Calculated properties

When L12 FePd$_3$ (space group Pm-3m) is calculated with r²SCAN+D3, the net magnetization is 1.11 μB/atom. As measured, it has a saturation moment per atom of 1.09 μB (Cu3Au type, 0 K, ordered state).

When kieserite-type FeSO$_4$·H$_2$O is calculated with LAK (remark: in its own antiferromagnetic order), the net magnetization is 0.00 μB/atom.

When CeMoO$_4$Cl (space group Pc) is calculated with PBE0 (remark: in its own antiferromagnetic order), the net magnetization is 0.00 μB/atom.

When C15 HfZn$_2$ (space group Fd-3m) is calculated with optB86b-vdW, the net magnetization is 0.22 μB/atom.

When K2EuGeSe5 (space group P21/c) is calculated with revPBE+D3 (remark: in its own antiferromagnetic order), the net magnetization is 0.00 μB/atom.

When CsCl-type YRh is calculated with rev-vdW-DF2, the net magnetization is 0.00 μB/atom.

We ran BEEF-vdW on CaCu5-type LaNi$_5$ and found that its net magnetization is 0.25 μB/atom.

We ran DFT (r2SCAN) on Cr$_2$GeC MAX phase (remark: in its own antiferromagnetic order) and found that its net magnetization is 0.00 μB/atom.

When rock-salt YbP is calculated with optB88-vdW, the net magnetization is 0.00 μB/atom.

We ran DFT (r2SCAN) on Co$_2$SiO$_4$ (space group Pnma) and found that its net magnetization is 0.21 μB/atom.

We ran DFT-PBEsol on GdCd$_4$O(BO$_3$)$_3$ (space group Cm) (remark: in its own antiferromagnetic order) and found that its net magnetization is 0.00 μB/atom.

When A15 V$_3$Ga is calculated with DFT-PBE, the net magnetization is 0.18 μB/atom.

When C14 NbFe$_2$ is calculated with HSEsol, the net magnetization is 1.65 μB/atom.

We ran BLYP on uvarovite (Ca$_3$Cr$_2$Si$_3$O$_{12}$) (remark: in its own antiferromagnetic order) and found that its net magnetization is 0.00 μB/atom.

When corundum-type Ti$_2$O$_3$ is calculated with DFT-PBE, the net magnetization is 0.00 μB/atom.

We ran RPBE on SrFe$_{12}$O$_{19}$ (space group P6$_3$/mmc) and found that its net magnetization is 0.62 μB/atom. When it is measured, the saturation moment per atom is 0.616 μB (M-type, magnetoplumbite, single crystal, 0 K).